Compound & Space group & Theory & Calculated band gap Eg [eV] \\
\hline
ordered Cd₀.₂Zn₀.₈Te & #119 & B3LYP & 1.9 \\